Simulation summary

Compound & Space group & Theory & Remark & Energy of mixing from HfTa2Si2 and HfTa2Ge2 in the P4/mbm structure [meV/atom] \\
\hline
HfTa₂SiGe & #26 & MS2 & doubtful: it includes the strain energy of another functional's geometry & 1.156 \\